Calculated properties

crystal & symmetry & method & result \\
\hline
Ca3Cd2Tl & Cmmm & r2SCAN meta-GGA & volume 28.0 A^3/atom \\
Cs$_4$PaNp$_3$S$_{12}$ & Im-3m & r²SCAN+rVV10 & shortest Np–S distance 2.61 Å; shortest Pa–S distance 2.62 Å; shortest Cs–S distance 3.70 Å \\
CsCrP$_2$S$_7$ & C2 & r2SCAN meta-GGA & stiffness matrix element C$_{44}$ 2.0 GPa; stiffness matrix element C$_{55}$ 7.1 GPa; stiffness matrix element C$_{66}$ 22.9 GPa; stiffness matrix element C$_{15}$ -0.3 GPa; stiffness matrix element C$_{25}$ -2.4 GPa; stiffness matrix element C$_{35}$ 0.3 GPa \\
LiCeF$_5$ & I4$_1$/a & r2SCAN meta-GGA & shortest Li–F distance 1.89 Å; shortest Ce–F distance 2.18 Å \\